First-principles data

CaCoF₄ (I4₁/a, tetragonal) was studied in MACE-MPA-0 (machine-learned potential) (remark: doubtful: the cell is unstable against strain in DFT), where its polycrystalline shear modulus in the Voigt-Reuss-Hill approximation equals 26.16 GPa, its Hill-averaged Young's modulus equals 70.07 GPa, its elastic stiffness c11 equals 123.5 GPa, its elastic stiffness c12 equals 62.05 GPa, its elastic stiffness c13 equals 43.21 GPa and its elastic stiffness c33 equals 112.9 GPa.
Within PET-OMAD-S (machine-learned potential), ordered Y₄CSe₁.₅S₀.₅ (C2/m, monoclinic) is found to have a polycrystalline shear modulus in the Voigt-Reuss-Hill approximation of 38.87 GPa, a Hill-averaged Young's modulus of 97.81 GPa, a frequency of the highest optical mode at Γ in the computed cell of 430.7 1/cm, a mixing energy relative to Y₄CS₂ and Y₄CSe₂ in the Cmmm structure of 3.483 meV atom⁻¹, a ν_H of 0.258 and a polycrystalline longitudinal sound velocity of 4.877 km s⁻¹.
Within DFT-PBEsol, AuHgS (C2/m, monoclinic) is found to have a polycrystalline shear modulus in the Voigt-Reuss-Hill approximation of 5.93 GPa, a Hill-averaged Young's modulus of 16.84 GPa, a ν_H of 0.421, a polycrystalline longitudinal sound velocity of 2.083 km s⁻¹, a polycrystalline transverse sound velocity of 0.769 km s⁻¹ and an elastic Debye temperature θ_D of 90.43 K.
Within PET-OMat-S (machine-learned potential), CoAlGe (P4/nmm, tetragonal) is found to have a polycrystalline shear modulus in the Voigt-Reuss-Hill approximation of 61.42 GPa, a Hill-averaged Young's modulus of 157.4 GPa, an elastic stiffness c11 of 190.7 GPa, an elastic stiffness c12 of 52.78 GPa, an elastic stiffness c13 of 88.32 GPa and an elastic stiffness c33 of 271.9 GPa.
Within PET-OMAD-S (machine-learned potential), ordered Hf₀.₂₅Zr₀.₇₅Si₂ (Cm, monoclinic) is found to have a polycrystalline shear modulus in the Voigt-Reuss-Hill approximation of 93.09 GPa, a Hill-averaged Young's modulus of 224.7 GPa, a frequency of the highest optical mode at Γ in the computed cell of 436.9 1/cm, a mixing energy relative to HfSi₂ and ZrSi₂ in the Cmcm structure of 0.075 meV atom⁻¹, a ν_H of 0.207 and a polycrystalline longitudinal sound velocity of 6.602 km s⁻¹.
TaCo₂B₄ (Immm, orthorhombic) was studied in PET-OMat-S (machine-learned potential), where its polycrystalline shear modulus in the Voigt-Reuss-Hill approximation equals 176.0 GPa, its Hill-averaged Young's modulus equals 440.0 GPa, its ν_H equals 0.250, its polycrystalline longitudinal sound velocity equals 7.441 km s⁻¹, its polycrystalline transverse sound velocity equals 4.296 km s⁻¹ and its elastic Debye temperature θ_D equals 695.6 K.
MgPt₄Pd₄ (I4/mmm, tetragonal) was studied in EAM (force field), where its polycrystalline shear modulus in the Voigt-Reuss-Hill approximation equals 49.09 GPa, its Hill-averaged Young's modulus equals 135.6 GPa, its elastic stiffness c11 equals 246.4 GPa, its elastic stiffness c12 equals 132.3 GPa, its elastic stiffness c13 equals 177.4 GPa and its elastic stiffness c33 equals 261.2 GPa.
Within PET-MAD-S 1.6 (machine-learned potential), Ca₂IrRhAl (Imm2, orthorhombic) is found to have a polycrystalline shear modulus in the Voigt-Reuss-Hill approximation of 40.53 GPa, a Hill-averaged Young's modulus of 104.8 GPa, a ν_H of 0.293, a polycrystalline longitudinal sound velocity of 4.603 km s⁻¹, a polycrystalline transverse sound velocity of 2.491 km s⁻¹ and an elastic Debye temperature θ_D of 302.6 K.
Within MACE-MPA-0 (machine-learned potential), V₂Pt₉Ga (P4/mmm, tetragonal) is found to have a polycrystalline shear modulus in the Voigt-Reuss-Hill approximation of 90.64 GPa, a Hill-averaged Young's modulus of 241.5 GPa, an elastic stiffness c11 of 344.8 GPa, an elastic stiffness c12 of 195.4 GPa, an elastic stiffness c13 of 189.5 GPa and an elastic stiffness c33 of 321.0 GPa.
Within MACE-MPA-0 (machine-learned potential), VHfNbC₃ (P3m1, trigonal) is found to have a polycrystalline shear modulus in the Voigt-Reuss-Hill approximation of 175.8 GPa, a Hill-averaged Young's modulus of 438.5 GPa, an elastic stiffness c11 of 514.0 GPa, an elastic stiffness c12 of 160.8 GPa, an elastic stiffness c13 of 193.9 GPa and an elastic stiffness c33 of 474.1 GPa.
ZrNiSi (P4/nmm) was studied in PET-OMat-S (machine-learned potential), where its polycrystalline shear modulus in the Voigt-Reuss-Hill approximation equals 83.12 GPa, its Hill-averaged Young's modulus equals 211.0 GPa, its elastic stiffness c11 equals 225.0 GPa, its elastic stiffness c12 equals 97.37 GPa, its elastic stiffness c13 equals 120.2 GPa and its elastic stiffness c33 equals 254.1 GPa.
Within MEAM (force field), TiNiAl₂ (Cmcm, orthorhombic) (remark: doubtful: it relaxed to a cell whose proportions differ from the given one's by over 8%) is found to have a polycrystalline shear modulus in the Voigt-Reuss-Hill approximation of 65.30 GPa, a Hill-averaged Young's modulus of 170.7 GPa, a ν_H of 0.307, a polycrystalline longitudinal sound velocity of 7.136 km s⁻¹, a polycrystalline transverse sound velocity of 3.765 km s⁻¹ and an elastic Debye temperature θ_D of 514.3 K.